First-principles data

compound; symmetry; method; mean atomic volume [Å³/atom]
N2SrZn2; #164; PET-OMAD-S (machine-learned potential); 13.2